First-principles data

The (11-20) facet of hexagonal lanthanum nickel germanide (La2Ni3Ge) (#187) (4.1 Å thick film) was studied in r²SCAN, where its WF equals 3.61 eV.

Within GGA-PBEsol, a film with its surfaces parallel to the (100) planes of LaCoPO (t ≈ 10 Å, outermost La atoms replaced with Lu) is found to have a WF of 4.29 eV.

The (010) facet of monoclinic yttrium silver silicide (Y3Ag2Si4) (#12) (4.2 Å thick film) was studied in r²SCAN, where its WF equals 4.01 eV.

The (11-20) facet of rhombohedral Ba2SrCa intermetallic (#160) (8.3 Å thick film) was studied in TASK, where its WF equals 2.15 eV.

The (100) surface of Zr4Ag3 (I4/mmm) (5.0 Å film) was studied in r²SCAN+SOC, where its WF equals 3.48 eV.

Within GGA-PBEsol, the (010) surface of Au7Ag5 (C2/m) (13.0 Å film) is found to have a WF of 4.83 eV.

Within HISS, the (11-20) surface of Ti4AuZnC2 (P-6m2) (7.6 Å film) is found to have a WF of 3.49 eV.

The (010) facet of monoclinic ruthenium cobalt nickel germanide (Ru2CoNiGe4) (#8) (9.3 Å thick film) was studied in GGA-PBEsol, where its WF equals 4.86 eV.

A film with its surfaces parallel to the (11-20) planes of magnesium indium nitride (Mg2InN) (thickness ≈ 8 Å, indices referred to the ordered cell, Al substituted for the outermost In) was studied in HSE, where its WF equals 3.90 eV.

Within r²SCAN, the (100) facet of monoclinic scandium zirconium oxide (Sc6Zr2O) (#12) (11.6 Å thick film) is found to have a WF of 3.37 eV.

Within WC, the (0001) surface of FeCu2Al4 (R-3m) (19.7 Å film) is found to have a WF of 4.33 eV.

Within LDA, the (110) facet of cubic CaLaCuGa intermetallic (#216) (12.8 Å thick film) is found to have a WF of 3.27 eV.

Within r²SCAN, the (10-10) facet of rhombohedral Sc4Rh2CuZn intermetallic (#166) (6.6 Å thick film) is found to have a WF of 3.40 eV.

Within N12, the (001) surface of Y3Sc2 (C2/c) (8.3 Å film) is found to have a WF of 2.91 eV.

Within GGA-PBEsol, the (110) facet of tetragonal Ca5Ag intermetallic (#123) (10.6 Å thick film) is found to have a WF of 2.83 eV.

The (110) facet of tetragonal Pt5Al intermetallic (#123) (5.9 Å thick film) was studied in r²SCAN, where its WF equals 5.40 eV.

Within GGA-PBEsol, the (10-10) facet of hexagonal Mg2Ga intermetallic (#189) (18.7 Å thick film) is found to have a WF of 3.49 eV.

The (010) facet of orthorhombic Ag2Cu7Al3 intermetallic (#44) (5.5 Å thick film) was studied in r²SCAN, where its WF equals 4.42 eV.

The (100) surface of stannite Cu2HgGeS4 (I-42m) (8.2 Å film) was studied in GGA-PBEsol, where its WF equals 5.70 eV.

Within GGA-PBEsol, the (110) surface of Mg4Ag5Bi (P4/mmm) (4.8 Å film) is found to have a WF of 3.81 eV.

The (100) facet of tetragonal CoPtPdNi intermetallic (#119) (3.8 Å thick film) was studied in SOGGA, where its WF equals 5.07 eV.

The (010) surface of Sc6Se2S3 (C2/m) (5.5 Å film) was studied in LDA, where its WF equals 3.73 eV.

Within HSEsol, the (100) facet of monoclinic Sc3Zn7Ga2 intermetallic (#12) (12.7 Å thick film) is found to have a WF of 3.86 eV.

The (100) facet of monoclinic Ru5Rh intermetallic (#12) (12.3 Å thick film) was studied in HSE, where its WF equals 5.12 eV.

Within r²SCAN+D3(BJ), a sheet of TiTe (P4/nmm) (3 layers) is found to have a WF of 3.82 eV.

Within rev-vdW-DF2, a two-dimensional structure of rhombohedral manganese gallium sulfide (MnGa2S4) (#160) (2-layer-thick film) (remark: doubtful) is found to have a WF of 5.77 eV.

Within r²SCAN, the (110) surface of TiAgZnIn (P4mm) (4.2 Å film) is found to have a WF of 4.20 eV.

A two-dimensional structure of monoclinic titanium zirconium molybdenum selenide (Ti2ZrMoSe8) (#12) (1 ML) was studied in LDA (remark: doubtful), where its WF equals 5.54 eV.

Within vdW-DF3-opt1, the (110) facet of tetragonal Sc5Ir4In intermetallic (#123) (8.8 Å thick film) is found to have a WF of 4.15 eV.

Within r²SCAN, a neutral In vacancy (site 1 of 4) in a sheet of In2GaTeSe2 (36-atom cell) (remark: doubtful) is found to have a WF of 5.38 eV.

the hexagonal Cr3Fe3GeAs2(10-10) surface (#189) (5.1 Å thick film) was studied in GGA-PBEsol (remark: doubtful), where its WF equals 4.13 eV.

Within r²SCAN, a film with its surfaces parallel to the (10-10) planes of cobalt nickel germanide (CoNiGe) (thickness t ≈ 11 Å (ordered-cell indices)) (remark: doubtful) is found to have a WF of 4.65 eV.